When YCrF₆ (space group R3̄) (-3% biaxial strain in the (0001) plane) is calculated with PBE0, the calculated band gap E_g is 6.6 eV.